First-principles data

Q: What does PBEsol give for Fe substituting for Co in L12 TiCo3 (Pm-3m) (1 in 24)?
A: The substitution energy is 0.2 eV.

Q: What does r²SCAN give for monoclinic Pb3S2Te (C2/c, no. 15)?
A: The shortest interatomic distance is 2.902 Å.

Task: estimate the LDA result for the (11-20) facet of rhombohedral MgHfAs2 (R3m, no. 160) (film 9.5 angstroms in thickness).
Answer: calculated band gap 0.0 eV

Q: What does r2SCAN+SOC give for a neutral missing tellurium atom (site 5 of 6) in monoclinic ordered MoS0.25Se0.25Te1.5 (Cm, no. 8) (24-atom supercell, referenced to the pure elements) (remark: doubtful: it includes the strain energy of another functional's geometry)?
A: The E_f is 2.4 eV.

Q: What does r²SCAN give for the (010) facet of monoclinic Zn3SeTe2 (Cc, no. 9) (film 12.6 angstroms in thickness)?
A: The electron affinity is 3.5 eV.

Task: estimate the rVV10 result for Ga substituting for Te in InSiTe3 (P-31m) (1 in 18) (remark: doubtful).
Answer: substitution energy 1.2 eV

Task: estimate the r²SCAN result for the (100) facet of triclinic RbCl3 (P-1, no. 2) (film 16.5 angstroms in thickness).
Answer: electron affinity 4.6 eV

Task: estimate the HSE06 result for an iron-on-silicon substitution in 3C-carborundum (substituted fraction x = 1/27).
Answer: substitution energy 4.1 eV